Computed values

We ran r²SCAN on MoHg$_2$P$_2$S$_2$ in P3m1 and found that its mass per unit volume is 6.70 g/cm^3, its energy above the convex hull of competing phases is 26 meV/atom and its E$_{coh}$ is 3.14 eV per atom. When Ge$_2$SiO$_6$ in Cm is calculated with r2SCAN+rVV10, the mass per unit volume is 4.59 g/cm^3 and the E$_{coh}$ is 5.50 eV per atom. When Ca$_2$MnSb$_2$ in P4$_2$/mcm is calculated with r²SCAN, the mass per unit volume is 4.39 g/cm^3, the energy above the convex hull of competing phases is 27 meV/atom and the E$_{coh}$ is 3.44 eV per atom. We ran r²SCAN on hexagonal BaF$_2$ and found that its mass per unit volume is 5.77 g/cm^3, its energy above the convex hull of competing phases is 95 meV/atom and its E$_{coh}$ is 5.35 eV per atom. Experimentally, BaF2 (Fm-3m) has a cohesive energy of 5.31 eV per atom (heats of formation). Experimentally, BaF2 (cubic, Fm-3m) has a density of 4.893 g/cm³ (298 K). We ran r²SCAN on NaCaCrH6 in F-43m and found that its mass per unit volume is 2.13 g/cm^3 and its E$_{coh}$ is 2.66 eV per atom. We ran r²SCAN on Cs2CrH5 in P4/mmm and found that its mass per unit volume is 3.21 g/cm^3, its energy above the convex hull of competing phases is 10 meV/atom and its E$_{coh}$ is 2.29 eV per atom. When 2H-TaTe2 in P63/mmc is calculated with r2SCAN+rVV10, the mass per unit volume is 8.76 g/cm^3 and the DOS at E$_F$ is 0.49 per eV per atom. As measured, TaTe2 (phase not stated) has a density of 9.4 g/cm³ (monoclinic). When Hf$_2$TaPt$_3$Sn$_3$ in I-4m2 is calculated with GGA-PBE, the mass per unit volume is 12.76 g/cm^3, the energy above the convex hull of competing phases is 86 meV/atom, the E$_{coh}$ is 5.94 eV per atom and the DOS at E$_F$ is 0.62 per eV per atom.